Computed values

We ran r²SCAN on KHoTi2O6 (Pmc21) and found that its largest squared coupling factor of the longitudinal thickness mode is 24.5 %, its d_33,max is 33.6 pC/N, its largest e_33 over all crystal orientations is 4.82 C/m², its maximum effective transverse piezoelectric coefficient e31,f is 3.34 C/m², its g_33,max is 65.0 mV m/N and its (e31,f²/ε)_max is 20.8 GPa.

We ran DD-r2SCANH with spin-orbit coupling on AgGaGeS4 (#82) and found that its calculated band gap E_g is 3.50 eV. Experimentally, AgGaGeS4 (Fdd2) has a band gap of 2.95 eV.

We ran G0W0 from r2SCAN (with r2SCAN's spin-orbit coupling added) on TeSeO4 (#46) and found that its calculated spin-orbit-corrected G0W0 minimum direct gap is 4.75 eV and its calculated ΔE_g (direct minus fundamental, SOC-corrected G0W0) is 0.13 eV.

We ran PET-OMAD, Reuss's bound at 300 K (on a structure that the potential relaxed and DFT didn't) on BeSi2As2 (#141) and found that its K_R (300 K, MLIP) is 78 GPa.

We ran HSE on AcBiO2Te (#107) and found that its calculated minimum direct band gap is 1.62 eV.

When Na2PdH2 (I4/mmm) is calculated with r2SCAN, from the Fermi surface, the average plasma frequency ω_p is 1.69 eV.

We ran r²SCAN on KCl3·2H2O (#2) and found that its heat of formation is -1.07 eV/atom.

We ran r2SCAN+rVV10 on SnGeTe2 (R3m) and found that its ε(0) is 160.7.

We ran r²SCAN on NaNbMoO6 (#146) and found that its D_calc is 4.43 g cm⁻³ and its atomisation energy per atom is 5.78 eV/atom.

We ran r²SCAN on CaCu2Al2 (#139) and found that its shear modulus is 37.4 GPa and its elastic modulus (E) is 96.9 GPa.

When α-GeSe (#62) is calculated with r²SCAN, the electron effective mass is 0.23 m₀.

We ran r2SCAN+rVV10 on RbNa2PO4 (#121) and found that its heat of formation is -2.40 eV/atom.

When LaMgSb2 (#129) is calculated with r2SCAN+rVV10, the D_calc is 6.05 g cm⁻³, the atomisation energy per atom is 3.83 eV/atom and the D(E_F) is 0.35 per eV per atom.

We ran PBEsol+DMFT at 600 K with a fixed double counting, paramagnetic on MnCoAl2 (P4/mmm) (double counting: fixed, kelvin: 600) and found that its DMFT gap in the paramagnetic phase is 0.0 eV, its largest long-time local moment (z component, paramagnetic DMFT) is 2.4 μ_B and its max. local √⟨m_z²⟩ (DMFT) is 2.87 μ_B.

When MgRhH (#123) is calculated with r²SCAN, the heat of formation is -0.46 eV/atom.

We ran r²SCAN on Hf2Zn (#139) and found that its average volume per atom is 19.5 Å^3/atom.

We ran r2SCAN+rVV10 on NaCaTa2N4 (R-3m) and found that its lowest plasma energy ħω_p over all polarisations is 1.92 eV, its solar absorption efficiency of a flat surface is 59 %, its −ε_1/ε_2 at 1550 nm is 2.91, its R(1550 nm) is 88 %, its T_vis (daylight, 10 nm thick film) is 79 % and its polarised reflectance contrast ΔR at 1550 nm is 11 points.

We ran r2SCAN+rVV10 on PbMgO(TeO3) (#62) and found that its calculated minimum direct band gap is 1.98 eV.

We ran r²SCAN on Tl4GeO4 (#88) and found that its electron effective mass is 0.48 m₀.

When Be2Os(CN)6 (Immm) is calculated with r2SCAN+rVV10, the magnetization M is 0.00 μ_B/atom.

When 3C-SiC (F-43m) is calculated with r²SCAN, the calculated minimum direct band gap is 5.04 eV. Experimentally, it has a smallest direct gap of 6.0 eV (cubic, 300 K).

We ran r2SCAN+rVV10 on Lu2Ni2Pb (Cmmm) and found that its D_calc is 11.63 g cm⁻³, its energy above the convex hull of competing phases is -22 meV/atom, its atomisation energy per atom is 4.95 eV/atom and its D(E_F) is 0.53 per eV per atom.

We ran r2SCAN, static, by perturbation theory on Tl3TaSe4 (#217) and found that its powder-averaged static SHG coefficient is 11.12 pm/V and its largest static nonlinear optical coefficient d for parallel polarisations is 15.20 pm/V.

When LaAu2Cd (#225) is calculated with GGA-PBE, the magnetization M is 0.00 μ_B/atom.

When RbLiBeF4 (#173) is calculated with r2SCAN+rVV10, the average volume per atom is 14.1 Å^3/atom.

When Ca3Ag3TlP2 (#189) is calculated with GGA-PBEsol, the magnetization M is 0.00 μ_B/atom.

When AgZr2N2I2 (#166) is calculated with r2SCAN+rVV10, the magnetization M is 0.00 μ_B/atom.

We ran r2SCAN+rVV10 on HfTaTe (P4/nmm) and found that its magnetization M is 0.00 μ_B/atom.

We ran r2SCAN+rVV10 on KAuSe (#51) and found that its magnetization M is 0.00 μ_B/atom.

When Zr4RuP (#124) is calculated with r²SCAN, the average volume per atom is 19.5 Å^3/atom.

We ran r²SCAN on Zr2Be3Si (#187) and found that its heat of formation is -0.49 eV/atom.

When cubic perovskite BaNbO3 (Pm-3m) is calculated with r2SCANh, the calculated band gap E_g is 0.00 eV.